{"compound": "a Si vacancy near the interface of Si3N4 on Si(001)", "system": "2.5 Å into the Si from interface 1, at a site bonded to 4 Si", "method": "r2SCAN", "remark": "one site in one model; shallow levels aren't counted; includes a wider rearrangement of the stack; the carrier is trapped on other atoms nearby; its rebonding leaves an atom further out short of a bond", "equilibrium charge state at EF = E_VBM of Si [e]": 1, "thermodynamically stable charge state for EF at the Si CBM [e]": -1}
{"compound": "Si vacancy defect near the (001) Si/Al₂O₃ interface", "system": "8.6 Å inside the Si from Si/Al₂O₃ interface 1 (top (001) face of Si), site with 4 bonds to Si", "method": "HISS", "remark": "one site in one model; shallow levels aren't counted; a nearby site is lower; a lower state of another sort isn't counted; the defect moves or rebonds away from this site", "equilibrium charge state at EF = E_VBM of Si [e]": 1, "thermodynamically stable charge state for EF at the Si CBM [e]": -1}
{"compound": "Pt_Si point defect near the Si₄O₅N₂/Si(001) interface", "system": "3.4 Å from interface 1 on the Si side", "method": "TASK", "remark": "one site in one model; shallow levels aren't counted", "equilibrium charge state at EF = E_VBM of Si [e]": 0.00, "thermodynamically stable charge state for EF at the Si CBM [e]": -1}
{"compound": "interstitial H near the Si(001)/Si₂N₂O interface", "system": "2.7 Å deep in the Si from interface 1, bonds to 1 N at charge +1 vs. 1 Si at charge -1", "method": "r2SCAN", "remark": "one site in one model; shallow levels aren't counted; its depth differs with its charge", "equilibrium charge state at EF = E_VBM of Si [e]": 1, "thermodynamically stable charge state for EF at the Si CBM [e]": -1}
{"compound": "Ti at an interstitial site near the interface between (001)-oriented silicon and its SiO₂ overlayer in model 2", "system": "1.0 Å into the Si from interface 1, bonded to 3 O + 1 Si at charge +2, bonded to 3 O + 1 Si at charge -1", "method": "HSE06", "remark": "one site in one model; shallow levels aren't counted", "equilibrium charge state at EF = E_VBM of Si [e]": 1, "thermodynamically stable charge state for EF at the Si CBM [e]": -1}
{"compound": "interstitial H near the interfaces of HfO₂ over SiO₂ on Si(001)", "system": "a-SiO₂, 0.5 Å from interface 4 (bottom Si(001) face against SiO₂), 1 O neighbours for q = +1, 1 Si neighbours for q = -1", "method": "HISS", "remark": "one site in one model; shallow levels aren't counted; its depth differs with its charge", "equilibrium charge state at EF = E_VBM of Si [e]": 1, "thermodynamically stable charge state for EF at the Si CBM [e]": -1}